First-principles data

bare (0001)-oriented ruthenium surface, C atom (bonded to H, 2 C and Hf; one of 9 alike) of intact adsorbed HfCp2Cl2, coverage 0.99 per nm² by r2SCAN ΔSCF on r2SCAN+rVV10 geometries (remark: its lab check passed, but had no case like this; at best metastable, as a reacted form is lower) → core-level C 1s binding energy (from the Fermi level, calibrated to one measured line) 284.63 eV
bare Ir(111), C atom (bonded to 3 H and C; one of 2 alike) of intact adsorbed AlMe2(OiPr), coverage 0.98 per nm² by PBEsol ΔSCF on r2SCAN+rVV10 geometries (remark: its lab check passed, but had no case like this; partly dissociated, with a bond stretched by over 18%) → core-level C 1s binding energy (from the Fermi level, calibrated to one measured line) 284.29 eV
α-cristobalite SiO2(101) with 2.4 OSiMe3 and 2.4 OH per nm², surface C atom (bonded to 3 H, and to O of the adsorbate; 1.2 Å below the adsorbate-free surface's top heavy atom) beside reacted H2O2 (split into CH4O (with CH3 from the slab, with no bond to the surface) and OH (on Si)), coverage 0.61 per nm² by HSE06 ΔSCF on r2SCAN+rVV10 geometries (remark: its lab check passed, but had no case like this; one of several forms of this termination; other products may be lower) → core-level C 1s binding energy (from the vacuum level of the adsorbate-free surface, calibrated to one measured line) 290.91 eV
surface-hydroxylated m-HfO2(001) (7.6 OH_br/nm²), C atom (in C2H3O2; bonded to 3 H and C) of reacted acetic acid (split into C2H3O2 (on Hf) and H (on O)), coverage 0.95 per nm² by r2SCAN ΔSCF on r2SCAN+rVV10 geometries (remark: its lab check passed, but had no case like this; other products may be lower) → core-level C 1s binding energy (from the vacuum level of the adsorbate-free surface, calibrated to one measured line) 290.17 eV
gaseous methoxo(methyl)bis(methylcyclopentadienyl)zirconium (Zr(MeCp)2Me(OMe)), C atom (bonded to 3 C and Zr; one of 2 alike), isolated molecule by r2SCAN ΔSCF on r2SCAN+rVV10 geometries (remark: its lab check passed, but lacked some of these elements) → core-level C 1s binding energy (from the vacuum level, calibrated to one measured line) 289.93 eV, core-level C 1s binding-energy shift (relative to C bonded to 4 H in gaseous CH4) -0.91 eV, initial-state part of the C 1s shift (relative to C bonded to 4 H in gaseous CH4) 0.88 eV, final-state (screening) part of the C 1s shift (relative to C bonded to 4 H in gaseous CH4) -1.79 eV
amorphous InGaZnO4 surface with OH at an areal density of 6.9 nm⁻², C atom (bonded to 3 H and O) of intact adsorbed MeOH, coverage 0.86 per nm² by PBEsol ΔSCF on r2SCAN+rVV10 geometries (remark: its lab check passed, but had no case like this; one small patch, and a learned potential made the glass; the surface is metastable, as it has a lower form; at best metastable, as a reacted form is lower) → core-level C 1s binding energy (from the vacuum level of the adsorbate-free surface, calibrated to one measured line) 291.56 eV
bare Al(111), C atom (bonded to H and 2 C) of intact adsorbed acetylacetone (enol), coverage 0.91 per nm² by r2SCAN ΔSCF on r2SCAN+rVV10 geometries (remark: its lab check passed, but had no case like this) → core-level C 1s binding energy (from the Fermi level, calibrated to one measured line) 284.11 eV
(OH + H)/Si(100)-(2×1) (one pair per dimer, all OH on one side of the row), C atom (in C5H9N2, which has no bond to the surface; bonded to H, C and N; one of 2 alike) of reacted 1,3-dimethylimidazol-2-ylidene (turned into C5H9N2 (with H from the slab, with no bond to the surface)), coverage 0.85 per nm² by r2SCAN ΔSCF on r2SCAN+rVV10 geometries (remark: other products may be lower; less sure, as electrons probably drifted into a level that the hole pulls down) → core-level C 1s binding energy (from the vacuum level of the adsorbate-free surface, calibrated to one measured line) 291.69 eV
hydroxylated wurtzite ZnO(0001), with 5.6 bridging OH per nm², C atom (in C2F3O2; bonded to 3 F and C) of the adsorbed product of the step OH* + CF3COOH → O2CCF3* + H2O, coverage 0.92 per nm² by PBEsol ΔSCF on r2SCAN+rVV10 geometries (remark: its lab check passed, but had no case like this; the slab has an unscreened polarization field; the slab's own field lowers the top's lines by roughly 0.2 eV against the substrate's; the product may have lower forms; less sure, as electrons probably drifted into a level that the hole pulls down) → core-level C 1s binding energy (from the vacuum level of the adsorbate-free surface, calibrated to one measured line) 295.83 eV
bare (111)-oriented rhodium surface, C atom (in C8H24N4Ta; bonded to 3 H and N; one of 8 alike) of reacted Ta(NMe2)5 (split into C8H24N4Ta (on Rh) and C2H6N (on Rh)), coverage 1.01 per nm² by PBEsol ΔSCF on r2SCAN+rVV10 geometries (remark: its lab check passed, but had no case like this; other products may be lower; the hole is probably overscreened in this small cell; a charge-transfer final state, so the main line may lie higher) → core-level C 1s binding energy (from the Fermi level, calibrated to one measured line) 286.02 eV
clean RuAl(110), C atom (in C6H18N3Sn; bonded to 3 H and N; C-N 1.44 Å; one of 5 alike) of reacted Sn(NMe2)4 (split into C6H18N3Sn (on Al and Ru) and C2H6N (on Al and Ru)), coverage 1.00 per nm² by RPBE ΔSCF on r2SCAN+rVV10 geometries (remark: its lab check passed, but had no case like this; other products may be lower) → core-level C 1s binding energy (from the Fermi level, calibrated to one measured line) 285.06 eV
amorphous Al2O3 with 7.2 OH per nm², C atom (bonded to 3 H and N; one of 3 alike) of intact adsorbed NMe3, coverage 0.90 per nm² by PBEsol ΔSCF on r2SCAN+rVV10 geometries (remark: one small patch, and a learned potential made the glass; the surface is metastable, as it has a lower form) → core-level C 1s binding energy (from the vacuum level of the adsorbate-free surface, calibrated to one measured line) 291.09 eV
clean NiSi(010) (Pnma setting, b the shortest axis), C atom (bonded to 2 H, N and C) of intact adsorbed HNEtMe, coverage 0.89 per nm² by PBEsol ΔSCF on r2SCAN+rVV10 geometries (remark: its lab check passed, but had no case like this; the thin slab distorts; the surface is metastable, as it has a lower form) → core-level C 1s binding energy (from the Fermi level, calibrated to one measured line) 286.30 eV
Mo(110), with half a layer of O in threefold hollows (2×1), C atom (in C2H6N; bonded to 3 H and N; one of 2 alike) of the adsorbed product of the step SiMe3(NMe2) → SiMe3* + NMe2*, coverage 0.89 per nm² by PBEsol ΔSCF on r2SCAN+rVV10 geometries (remark: its lab check passed, but had no case like this; the product may have lower forms) → core-level C 1s binding energy (from the Fermi level, calibrated to one measured line) 285.12 eV
bare (110)-oriented tungsten surface, C atom (bonded to 2 H, O and C) of intact adsorbed BuOH, coverage 0.88 per nm² by RPBE ΔSCF on r2SCAN+rVV10 geometries (remark: its lab check passed, but had no case like this) → core-level C 1s binding energy (from the Fermi level, calibrated to one measured line) 286.63 eV
clean C54-TiSi2(001) slab, C atom (bonded to 3 F and C) of intact adsorbed CF3COOH, coverage 0.64 per nm² by PBEsol ΔSCF on r2SCAN+rVV10 geometries (remark: its lab check passed, but had no case like this; the thin slab distorts; the surface is metastable, as it has a lower form) → core-level C 1s binding energy (from the Fermi level, calibrated to one measured line) 292.23 eV